Computed values

Within HSE06, nitrogen vacancy near the Al2O3/GaN(0001) interface (4.1 Å into the GaN from interface 1 (Ga-face (0001) GaN against Al2O3), site bonded to 4 Ga) (remark: one site in one model; a metastable level; this method missed its lab check) is found to have a vertical CTL from q = +2 to q = +1 with respect to the GaN VBM of 1.41 eV, a reorganization energy in the final charge state, q = +2 → +1 of 0.96 eV, a vertical CTL from q = +1 to q = +2 with respect to the GaN VBM of -0.43 eV, a reorganization energy in the final charge state, q = +1 → +2 of 0.88 eV and an offset ΔQ of the potential energy minima in the configuration coordinate diagram, +2/+1 of 3.8 amu^½ Å. CH3CH(CH3)NH2 on Al/Ni-terminated NiAl(110) was studied in detailed balance with unit sticking on rev-vdW-DF2 (remark: this method missed its lab check on binding energies), where its log10 of the desorption rate constant in s⁻¹ at 200 °C equals 5.6, its log10 of the desorption rate constant in s⁻¹ at 300 °C equals 7.5 and its log10 of the desorption rate constant in s⁻¹ at 400 °C equals 8.8. CH3CH2CH2CH2(a) → CH3CH2CH2CH(a) + H(a) on the Al-terminated (100) face of RuAl was studied in r2SCAN+rVV10//rev-vdW-DF2 (remark: not checked against measurements), where its reaction energy with each species adsorbed separately equals 1.07 eV. Within r²SCAN, the Σ29 (730)[001] symmetric tilt grain boundary in bcc Ta (remark: not checked against measurements) is found to have a separation energy of 3.83 J/m^2. Within RPBE//rev-vdW-DF2, CH3CCHCCH3(a) → CH3CCHCCH2(a) + H(a) on CoSi(100)-Co/Si is found to have a forward activation barrier from the adsorbed reactant of 0.30 eV. Within r2SCAN+rVV10, the reaction O-SiMe3* + SiH2Cl2 → O-SiH2Cl* + SiMe3Cl (inhibitor's displacement; following O-H* + SiMe3(NMe2) → O-SiMe3* + HNMe2; the grafted Si is bonded to one O of the surface) on hydroxylated α-cristobalite SiO2(101) with 4.9 single silanols per nm² (cell cross-section 1.63 nm² parallel to the surface) is found to have a transition-state interatomic distance of the Si–O bond made in the reaction of 1.76 Å, a transition-state interatomic distance of the Si–Cl bond made in the reaction of 2.57 Å, a R(Si-O) in the transition-state geometry, bond broken of 2.46 Å, a R(Si-Cl) in the transition-state geometry, bond broken of 2.15 Å and a lower bound on ν_imag at the transition state of 153 1/cm. Within LDA on r2SCAN geometries, the intrinsic-type stacking fault on the (111) plane of indium phosphide (InP) in #216 (3% tensile strain normal to the plane, including the work done against the constant normal stress) is found to have a change in electron potential energy across the fault in the direction of the cation face of 0.011 eV. Within HSE06, Ir2P in Fm-3m (r2SCAN structure) (remark: the lattice has imaginary phonons at 295 K in one or more functionals) is found to have a ρλ at constant λ of 9.31 ×10⁻¹⁶ Ω m². Within ωB97X-D3(BJ), gaseous Ta(O)H(OiPr)2⁻ (doublet, anion of: hydridodiisopropoxooxotantalum) (remark: the ion is at best metastable) is found to have a Hirshfeld charge q(Ta) of 0.43 e, a Hirshfeld net atomic charge of the lone O substituent at the central Ta of -0.52 e, a Hirshfeld net atomic charge of the lone H substituent at the central Ta of -0.22 e, a least positive Hirshfeld charge on one isopropoxo ligand of -0.36 e, a most positive Hirshfeld charge on one isopropoxo ligand of -0.34 e and an unpaired spin population on tantalum from Hirshfeld analysis of 0.81. A Zn atom (bonded to 4 O; 3.86 Å from the defect) at interstitial H (charge +1; as a hydroxyl; nearest metals Ga at 2.5 Å, Zn at 2.5 Å, Zn at 2.5 Å, Zn at 2.6 Å and Zn at 2.9 Å) in amorphous mixed oxide of indium, gallium and zinc in the atomic proportions 1:1:4 was studied in HSE06 on r2SCAN geometries (remark: such values missed their lab check; a learned potential made the glass), where its ⁶⁷Zn quadrupole coupling constant (C_Q) equals 16.7 MHz. Within optB88-vdW//rev-vdW-DF2, the cyclic adsorbate cyclo[C(O)CHCHCHCHCHCHCH] on a Cu(111) slab (remark: the same calculation in rev-vdW-DF2 missed its lab check) is found to have an energy of formation from H2O(g), CH4(g) and H2(g) of 9.65 eV. CH3CH2C(O)CHCHCHCH(ads) → CH3CHC(O)CHCHCHCH(ads) + H(ads) on the Ni(111) surface was studied in harmonic transition-state theory on r2SCAN+rVV10//rev-vdW-DF2 (remark: the same calculation in rev-vdW-DF2 missed its lab check on barriers), where its 200 °C forward rate constant, log10(k/s⁻¹) equals 9.8, its 300 °C forward rate constant, log10(k/s⁻¹) equals 10.3 and its 400 °C forward rate constant, log10(k/s⁻¹) equals 10.7. the HCl adsorption complex on clean Ru(10-10) (coverage 1.09 per nm², reacted: split into Cl (on Ru) and H (on Ru), 1 Cl-H bond opened) was studied in r2SCAN+rVV10, where its Ec^nl contribution to E_ads equals -0.21 eV. An O atom (neighbours Ga at 1.86 Å (which has 4 O), Zn at 2.03 Å (4 O), In at 2.14 Å (5 O), In at 2.38 Å (5 O); 2.5 Å from the defect) at interstitial H (charge -1; as H on metal; nearest metals In at 1.8 Å, In at 2.0 Å, In at 3.3 Å, Zn at 3.4 Å and Ga at 3.4 Å) in reduced-density amorphous InGaZnO4 (ρ = 5.53 g cm⁻³) was studied in HSE06 ΔSCF on r2SCAN geometries (remark: not checked against measurements; a learned potential made the glass; usually not the lowest form at this charge; without the cell's charged background, about 0.2 eV higher per unit of positive charge), where its O 1s core-level shift (CLS) from the mean O binding energy in the pristine film equals -0.10 eV. Within ωB97M-V/SMD//B3LYP-D4, the splitting of the silicon model compound Si(SiH3)2(OH)-SiH3 at the Si-Si bond by the F⁻ anion in water (6 additional explicit water molecules, 1 M etchant, associative mechanism) (remark: this method missed its lab check; the change with temperature is unreliable; rough, as its top isn't a saddle) is found to have a ΔG‡(80 °C, largest rise from reactants or any earlier minimum) of 69.4 kJ/mol and a log10 of the per-bond transition state theory rate in s⁻¹ at 80 °C in 1 M etchant of 2.6. An O atom (bonded to 1 In, 1 Ga and 1 Zn; 3.53 Å from the defect) at an O vacancy holding one H (charge -1; as H on metal; the missing O was bonded to 1 In, 1 Ga and 1 Zn; nearest metals In at 2.2 Å, In at 2.6 Å, Ga at 3.3 Å, Zn at 3.6 Å and Ga at 3.8 Å) in amorphous mixed oxide of indium, gallium and zinc in the atomic proportions 2:1:1 was studied in LAK on r2SCAN geometries (remark: such values missed their lab check; a learned potential made the glass; it may ionize in a larger cell; metals trap two of the electrons, and in HSE06 such forms are almost never as stable as charge +1; includes a lasting rearrangement of the glass), where its ¹⁷O QCC (C_Q) equals 3.96 MHz. the conversion of adsorbed BH3 and adsorbed bromine into adsorbed BH2 and adsorbed HBr on Mo(321) was studied in RPBE//rev-vdW-DF2 (remark: not checked against measurements), where its reaction energy with each species adsorbed separately equals 2.07 eV. An In atom (neighbours O at 2.07, 2.12, 2.17, 2.27 and 2.30 Å; nearest metal Ga at 3.10 Å; 4.79 Å from the defect) at an O vacancy (charge +1; the missing O was bonded to 2 In and 1 Ga; nearest metals Ga at 1.8 Å, In at 2.5 Å, In at 2.6 Å, Ga at 2.9 Å and In at 3.6 Å) in amorphous indium-gallium oxide (3:1 In:Ga) was studied in r²SCAN (remark: not checked against measurements; a learned potential made the glass; it may ionize in a larger cell; this method's Ga and In couplings were 30 to 70% too small in two measured radicals; the isotropic part lacks core polarization; this form is never the stable one in HSE06), where its ¹¹⁵In isotropic hyperfine coupling constant equals 51.4 MHz, its smallest-magnitude principal value of the ¹¹⁵In hyperfine tensor equals 49.8 MHz, its middle eigenvalue of the In-115 hyperfine matrix (ordered by magnitude) equals 50.5 MHz and its ¹¹⁵In hyperfine interaction along the principal axis of strongest coupling equals 53.9 MHz. An O atom (bonded to 1 Ga and 3 Zn; 3.42 Å from the defect) at interstitial H (charge +1; as a hydroxyl; nearest metals Zn at 2.3 Å, Zn at 2.4 Å, Ga at 2.5 Å, Zn at 2.5 Å and Zn at 2.6 Å) in amorphous gallium-zinc oxide (1:2 Ga:Zn) was studied in HSE06 on r2SCAN geometries (remark: such values missed their lab check; a learned potential made the glass; the sign means little, as η is near 1), where its ¹⁷O QCC (C_Q) equals -2.19 MHz. Ta(NtBu)(NEt2)3 adsorbed on bare bixbyite Y2O3(111) (coverage 0.52 per nm², intact) was studied in r2SCAN+rVV10, where its net Bader charge of the adsorbate equals -0.16 e and its VL shift upon adsorption equals -0.32 eV. Within r2SCAN+rVV10, silicon-doped HfO2 in the polar Pca2_1 phase, Si on 6.25% of cation sites (Hf30Si2O64 SQS (one configuration), (111) film strained biaxially by +2%, collective polarization reversal, o-t-o path) (remark: the polar phase is strongly distorted; the tetragonal structure is distorted) is found to have a V‡ per cation site of 33.60 Å^3 and a computed band gap (at the transition state) of 4.92 eV. O vacancy with 2 added F atoms near the amorphous Al2O3/amorphous InGaZn4O7 interface (2.2 Å into the a-InGaZn4O7 from interface 1) was studied in r²SCAN (remark: one site in one model; shallow levels aren't counted), where its stable defect charge from VBM to CBM of amorphous InGaZn4O7 equals 0.00 e. Within ωB97X-D3(BJ), gaseous IrBr(CO)⁺ (doublet, cation of: bromo(carbonyl)iridium) is found to have an Ir–Br distance of 2.255 Å, an Ir–C distance of 1.831 Å and a Br–Ir–C angle of 95 deg. An unsupported 0.24-nm-thick nanosheet with (100) faces, made of PtAl in #198 (2-atomic-layer slab, Al/Pt termination on both sides, each cleaved 0.92 Å above the next Al/Pt layer, in-plane current along the more conductive <100> direction at 300 K) was studied in PBEsol on rescaled r2SCAN geometries (remark: not checked against measurements), where its G_ball/W (ΔEF = -0.2 eV) equals 4.08 G₀/nm, its G_ball/W (ΔEF = -0.1 eV) equals 4.20 G₀/nm, its G_ball/W (ΔEF = +0.1 eV) equals 3.69 G₀/nm and its G_ball/W (ΔEF = +0.2 eV) equals 3.46 G₀/nm.